crystal; space group; theory; result
monoclinic NaSeO2Cl; No. 11; DFT-r2SCAN; "4p-projected electron count per Se site in the occupied bands 2.1; VBM-referenced center of mass of the occupied Se 4p partial DOS -5.01 eV; 3p-projected electron count per Cl site in the occupied bands 5.7; VBM-referenced center of mass of the occupied Cl 3p partial DOS -0.50 eV; 2p-projected electron count per O site in the occupied bands 4.7; VBM-referenced center of mass of the occupied O 2p partial DOS -3.04 eV"
monoclinic Rb2K2V2O7; No. 12; DFT-r2SCAN; "E_hull 0.0 meV atom⁻¹; crystal binding energy relative to isolated atoms 4.97 eV/atom; density 3.27 g/cm^3"
orthorhombic Cs2LiAlP2; No. 72; r2SCAN+rVV10 shifted to the HSE06 gap; "theoretical energy difference ΔE (absorption onset minus band gap) 0.30 eV; absorption threshold for vertical transitions at α = 10 μm⁻¹ 3.13 eV; α at 589 nm (direct transitions only) 0.00 per μm; photovoltaic efficiency limit of a 0.5 μm film from direct optical transitions 9.3 %"
RhSb3S8; R-3m; r2SCAN+rVV10; heat of formation -0.29 eV/atom